{"formula": "K2MgGa3F12", "sg": "#224", "case": "start: r²SCAN", "xc": "G0W0 from r2SCAN", "quasiparticle renormalization factor Z at E_F from G₀W₀ on top of r²SCAN": 0.57, "G0W0 band narrowing at the Fermi level (r2SCAN starting point) [%]": -4, "G0W0 occupied bandwidth (r2SCAN starting point) [eV]": 1.44}
{"formula": "ZnInAlGeSb4", "sg": "#82", "xc": "DFT-HSE06", "calculated energy band gap [eV]": 0.7}
{"formula": "MgHfIr2", "sg": "#225", "xc": "DFT-r2SCAN", "modulus of rigidity (G) [GPa]": 108, "modulus of elasticity in tension [GPa]": 276}
{"formula": "Ag2NiGa2Te5", "sg": "Cm", "xc": "DFT-HSE06", "calculated energy band gap [eV]": 0.0}
{"formula": "Mo2SiSe2S4", "sg": "#164", "xc": "G0W0 from r2SCAN (with r2SCAN's spin-orbit coupling added)", "calculated E_g^dir (G0W0+SOC) [eV]": 1.77, "calculated minimum direct gap minus fundamental gap from G0W0 with spin-orbit coupling [eV]": 0.31}
{"formula": "SrAlSn", "sg": "P63mc", "xc": "DFT-r2SCAN", "logarithmic moment ω_log of the Eliashberg spectral function at the r2SCAN level [meV]": 10.1, "clean-limit London penetration depth (r2SCAN) [nm]": 71, "coherence length ξ of the defect-free superconductor calculated with the r2SCAN functional [nm]": 209, "relative spread of the superconducting gap Δ_k across the Fermi surface in r2SCAN [%]": 67, "λ⟨ω²⟩ (r2SCAN) [meV²]": 126}
{"formula": "Mg4RhAu6Ga6", "sg": "#229", "xc": "DFT-r2SCAN", "ΔH_f [eV atom⁻¹]": -0.4}
{"formula": "PdPt2P6", "sg": "Pnnm", "xc": "r2SCAN+rVV10", "compression modulus [GPa]": 176}